DFT results

Formula; Space group; Case; Theory; Remark; Result
F2NiO2Sr2; I4/mmm, no. 139; -; hybrid DFT (HSE06); doubtful: it includes the strain energy of another functional's geometry; formation energy -2.87 eV atom⁻¹
As2Te5; Fdd2, no. 43; -; DFT (LDA); without LO-TO splitting; highest-frequency Γ mode without LO–TO splitting 213 cm-1
LiNiPbSc; F-43m, no. 216; -; PBEsol+DMFT; -; calculated bandgap energy 0.34 eV
CsRbTe2; Pmc2_1, no. 26; biaxially strained by +2% in the (001) plane, cell otherwise fixed; DFT-PBEsol; -; calculated bandgap energy 1.02 eV